[DFT (PBEsol)] RuRh8, (100) film, about 8 Å thick ({110} on the underlying cubic axes), with Co for the outermost Rh: net magnetization = 0.77 Bohr magnetons per atom
[hybrid DFT (HSE06)] fergusonite yttrium orthovanadate: computed largest eigenvalue gap in the neighborhood of the Fermi level = 4.345 eV, computed E_LUMO − E_HOMO = 4.345 eV; vs experimental value: YVO4 (I41/amd): band gap 3.8 eV